With r²SCAN, we obtain for intermetallic ZrNi8 in I4/mmm, No. 139 a volume of 11.6 Å³ per atom.